Simulation summary

Formula, Symmetry, Case, measured, Theory, Remark, Result
HfO9Pb3Ti2, "Cm, monoclinic", -, -, PBE+rVV10L, -, hole effective mass mh* harmonically averaged over directions 0.508 m₀
NbRb3Se4, "I-42m, tetragonal", -, -, revTPSS, doubtful, hole effective mass mh* harmonically averaged over directions 3.153 m₀
ordered Na0.25Cs0.75H, "Pmmm, orthorhombic", -, -, rSCAN, doubtful, hole effective mass mh* harmonically averaged over directions 0.660 m₀
HfMg4O8Si, "C2/m, monoclinic", -1% uniaxial strain parallel to [010], -, DFT-PBE, doubtful, hole effective mass mh* harmonically averaged over directions 3.167 m₀
ordered CuCl0.25I0.75, "Cm, monoclinic", +3.6% [001]/[010] shear strain, -, GFN1-xTB (tight binding), -, hole effective mass mh* harmonically averaged over directions 1.258 m₀; strain energy 1.761 meV atom⁻¹; stress in shear 0.569 GPa
BN3Sc2, "P3m1, trigonal", -, -, DFT (LDA), -, hole effective mass mh* harmonically averaged over directions 2.103 m₀
ordered Ga0.5Al1.5O3, "R3, rhombohedral", +1% uniaxial strain parallel to [0001], -, DFT-PBEsol, doubtful, hole effective mass mh* harmonically averaged over directions 1.784 m₀
O2Ti, "P4_2/nmc, tetragonal", lattice fixed to that of HfO2, "unstrained O2Ti (anatase, I41/amd): hole mass = 0.8 m_e", DFT (LDA), -, hole effective mass mh* harmonically averaged over directions 1.304 m₀
rhombohedral BaTiO3, R3m, "+3% biaxial strain in the (0001) plane, other dimensions held", -, DFT-PBEsol, doubtful: the result may have an error that comes from the set-up or the analysis, hole effective mass mh* harmonically averaged over directions 1.341 m₀
ordered Mg0.25Cd0.5Zn0.25S, "P3m1, trigonal", +1% uniaxial strain parallel to [1-100], -, DFT-r2SCAN, -, hole effective mass mh* harmonically averaged over directions 0.534 m₀; strain energy 0.357 meV atom⁻¹; longitudinal stress in uniaxial tension (+) or compression (−) 0.563 GPa
In3N8Sc2Y3, "Cm, monoclinic", -, -, DFT (LDA), -, hole effective mass mh* harmonically averaged over directions 0.523 m₀
Cl6K2Sn, "Fm-3m, cubic", +1.2% uniaxial strain parallel to [110], -, PW91, doubtful, hole effective mass mh* harmonically averaged over directions 1.623 m₀
O2Sn, "C2/c, monoclinic", -, -, GLLB-SC, doubtful, hole effective mass mh* harmonically averaged over directions 2.218 m₀
LaO6Sc2Y, "Pm, monoclinic", -, -, DFT-PBE, doubtful, hole effective mass mh* harmonically averaged over directions 2.351 m₀
ordered Mg0.25Zn0.75O, "P3m1, trigonal", under biaxial strain of -3% in the (0001) plane, -, PBE+D4, -, hole effective mass mh* harmonically averaged over directions 0.781 m₀
Sb4Sr3, "Fdd2, orthorhombic", -, -, WC, doubtful: the gap is so narrow that the bands may be inverted, hole effective mass mh* harmonically averaged over directions 0.700 m₀
Mg2Cd3SeTe4, Cm, -, -, DFT-PBE, -, hole effective mass mh* harmonically averaged over directions 0.510 m₀
BiFe2AlO6, R3, "-2.4% biaxial strain in the (0001) plane, other dimensions held", -, DFT-PBE, -, hole effective mass mh* harmonically averaged over directions 1.781 m₀; maximum local spin moment 3.467 Bohr magnetons; strain energy 18.31 meV atom⁻¹; mean in-plane stress (negative in compression) -10.62 GPa
ordered Ga0.5Al0.5P, "P3m1, trigonal", -, -, DFT-PBEsol, -, hole effective mass mh* harmonically averaged over directions 0.309 m₀
Ga3In2N6Sc, "P3m1, trigonal", -, -, DFT-PBEsol, -, hole effective mass mh* harmonically averaged over directions 0.479 m₀
Al2LuO6Y, "R32, rhombohedral", under biaxial strain of +1% in the (0001) plane, -, DFT-PBE, -, hole effective mass mh* harmonically averaged over directions 0.885 m₀; strain energy 2.844 meV atom⁻¹; mean in-plane stress (negative in compression) 4.730 GPa
AlGaInN3, "Cc, monoclinic", -, -, DFT-PBEsol, -, hole effective mass mh* harmonically averaged over directions 0.458 m₀
TiSiN2O, Cc, at 4 GPa, -, vdW-DF-C09, doubtful, hole effective mass mh* harmonically averaged over directions 2.655 m₀
LaPbAlTiO6, P42/mmc, -, -, AM05, -, hole effective mass mh* harmonically averaged over directions 0.880 m₀